crystal  space group  functional  computed energy band gap [eV]
monoclinic Ag4PdSn  #5  DFT-r2SCAN  0.00
triclinic Li2AlGaTeSe3  #1  DFT-HSE06  3.14